Computed values

According to r2SCAN, the (100) surface of Mn5Si2 (space group P41212) (ending in Mn over Si) has a half the trace of the surface stress tensor (tensile positive) of 0.6 N/m.
According to r2SCAN, the AlB2-type YB$_{2}$(10-10) surface (terminated by a half layer of Y, with B beneath) has a half the trace of the surface stress tensor (tensile positive) of 1.6 N/m.
At the r2SCAN level, the YPtAl$_{2}$(0 1 0) surface (space group No. 63) (Y-terminated, with 2 Al beneath) shows a half the trace of the surface stress tensor (tensile positive) of 0.7 N/m.
According to r2SCAN+rVV10, the (1 0 0) facet of antimonselite (Sb$_{2}$Se$_{3}$) (Se-terminated, with Sb beneath) has a half the trace of the surface stress tensor (tensile positive) of 0.2 N/m.